Computed values

formula & symmetry & case & theory & remark & top zone-centre optical mode [1/cm] \\
\hline
Cs2NaHgF6 & Fm-3m, #225 & external pressure of 4 GPa & DFT (r2SCAN) & without LO-TO splitting & 460 \\
Ba2P & Fm-3m, #225 & - & DFT (PBEsol) & without LO-TO splitting & 188 \\
ZnMg2 & I4/mcm, #140 & - & DFT (PBEsol) & without LO-TO splitting & 248 \\
SrGaAlS4 & P4/nbm, #125 & - & Hartree-Fock & without LO-TO splitting & 507 \\